First-principles data

O monovacancy near the interface of SnO(001) capped with amorphous Al₂O₃, a-Al₂O₃ side of interface 1, d = 1.1 Å
functional: HSE06+D3(BJ)
remark: one site in one model; shallow levels aren't counted
stable charge state for E_F from E_V to E_C in SnO: 0.00 e